DFT results

We ran hybrid DFT (HSE06) on Ta4BP [I422] (remark: doubtful: it includes the strain energy of another functional's geometry) and found that its mixing energy relative to Ta2B and Ta2P in the I4/mcm structure is -33.66 meV/atom.